The etch step *Mo + *I → MoI(g) (the Mo is an adatom, and takes I from the terrace) on Mo(110) at a terrace loading of 0.9 I/nm² (1.12 nm² surface cell) was studied in RPBE//r2SCAN+rVV10 (remark: not checked against measurements), where its ΔE_rxn (to adsorbed products) equals 0.16 eV.
Within rev-vdW-DF2, the reaction Ru(chd)* → Ru* + chd* on Ru(10-11) (chd: 1,3-cyclohexadiene) (remark: this method puts whole depositions too far uphill) is found to have a reaction energy at infinite separation of the adsorbed species of -0.17 eV.
The reaction [C5H13O2Si]* + Ru(PhEt)(Et-chd) → [C5H13O2Si]Ru(PhEt)* + Et-chd (Ru(PhEt)(Et-chd) = (1-ethyl-1,4-cyclohexadiene)(ethylbenzene)ruthenium) at a full inhibitor layer of trimethoxy(propyl)silane (bound by Si(nPr)(OMe)3 + H* → SiC5H13O2* + CH4O; 2.8 per nm²) on amorphous SiO2 with 4.1 OH per nm² (1.45 nm² cell) was studied in HSE06-D3(BJ)//r2SCAN+rVV10 (remark: not checked against measurements; one patch of a glass that a learned potential made; the slab has a lower form), where its reaction energy from the separated reactants to the separated products equals 2.46 eV.
The reaction [C2H3O2]* + Hf(NMe2)4 → NMe2* + [C2H3O2]Hf(NMe2)3* (Hf(NMe2)4 = tetrakis(dimethylamido)hafnium) at a full inhibitor layer of acetic acid (bound by AcOH + OH* → C2H3O2* + H2O; 4.1 per nm²), less one molecule per cell, on amorphous TiO2 with 4.1 OH/nm² (1.46 nm² supercell) was studied in r2SCAN+rVV10 (remark: not checked against measurements; one patch of a glass that a learned potential made; other bonds change too), where its ΔE_rxn (separated reactants → adsorbed products) equals -1.45 eV.
The reaction MoO2Cl2 → MoO2Cl* + Cl* (dissociative adsorption) on clean (111) surface of Pt (1.07 nm² surface cell) was studied in rev-vdW-DF2//r2SCAN+rVV10 (remark: not checked against measurements; its electronic state is in doubt), where its E_rxn (product vs. separated reactants) equals -1.08 eV and its best-site reaction energy, separated reactants to product (best of the sites found) equals -1.35 eV.
Within PBE0-D3(BJ) on r2SCAN+rVV10 geometries, the reaction Si-OH + NH3 → Si-NH2 + H2O of one molecule with one Si-OH bond in non-crystalline SiO2 with 1 mol of OH per 6 mol of Si (simulation cell Si36O75H6) (at a representative 1.61 Å Si–O bond, with the attacked Si coordinated by 4 O, and the leaving O by 1 H and 1 Si at 123° to that bond) (remark: the same calculation in r2SCAN+rVV10 missed its lab check on reaction energies; the glass is a bond-switching model) is found to have a ΔE_rxn (vs. free molecule + empty glass, by-product removed to the gas phase, negative = favourable) of 0.41 eV.
Within RPBE//rev-vdW-DF2, the reaction Co(Me-amd)2* → Co(Me-amd)* + Me-amd* on Al/Co-terminated CoAl(110) (Me-amd: N,N'-dimethylacetamidinate) (remark: this method puts whole depositions too far uphill) is found to have a reaction energy at infinite separation of the adsorbed species of -0.66 eV.
the reaction AlH2I* → AlHI* + H* on Al-terminated Al3Ti(110) was studied in rev-vdW-DF2 (remark: this method puts whole depositions too far uphill), where its reaction energy at infinite separation of the adsorbed species equals 0.06 eV.
Within optB88-vdW//r2SCAN+rVV10, the reaction Mo(CO)6 → Mo(CO)5* + CO at a full inhibitor layer of (dimethylamino)trimethylsilane (bound by SiMe3(NMe2) + H* → SiC3H9* + C2H7N; 2.7 per nm²) on amorphous Al2O3 with 7.2 OH per nm² (1.11 nm² cell) (remark: not checked against measurements; one patch of a glass that a learned potential made; the slab has a lower form) is found to have a ΔE_rxn (separated reactants → adsorbed products) of 1.29 eV.
Within RPBE//rev-vdW-DF2, OH_ads → H_ads + O_ads on the (111) surface of nickel (remark: not checked against measurements) is found to have a reaction energy at infinite separation of the adsorbed species of -0.18 eV.
Within RPBE//r2SCAN+rVV10, the reaction SiH3(NiPr2) → SiH2(NiPr2)* + H* (SiH3(NiPr2) = (diisopropylamino)silane) on bare Cu(111) (0.88 nm² cell) (remark: not checked against measurements) is found to have an adsorbed-product state energy with respect to the isolated reactants (with annealing of the surface) of 0.14 eV.
Within RPBE//rev-vdW-DF2, loss of one H atom from adsorbed CH2OH to the surface, forming CHOH* and H*, on Si-terminated CoSi2(111) (remark: not checked against measurements) is found to have a reaction energy at infinite separation of the adsorbed species of 0.17 eV.
Within rev-vdW-DF2//r2SCAN+rVV10, the reaction HfCl4 → HfCl3* + Cl* at a full inhibitor layer of butanethiol (bound by BuSH → C4H9* + S* + ½ H2; 2.7 per nm²), less one molecule per cell, on W(110) (clean surface) (1.48 nm² supercell) (remark: not checked against measurements) is found to have a ΔE_rxn (separated reactants → adsorbed products) of -2.34 eV.
the MoF5 + SiCl3 → MoF4 + SiCl3F reaction with all species adsorbed on the Si-terminated (112) surface of the tetragonal phase of MoSi2 was studied in RPBE//rev-vdW-DF2 (remark: this method puts whole depositions too far uphill), where its reaction energy at infinite separation of the adsorbed species equals 0.08 eV.
the reaction CHNCH* → CHNC* + H* on Ir(111) was studied in r2SCAN+rVV10//rev-vdW-DF2 (remark: not checked against measurements), where its reaction energy at infinite separation of the adsorbed species equals -0.03 eV.
Within RPBE//rev-vdW-DF2, the surface reaction C2(ad) → 2 C(ad) on the Mo3Si(110) slab terminated by Si atoms (remark: not checked against measurements) is found to have a reaction energy at infinite separation of the adsorbed species of 1.37 eV.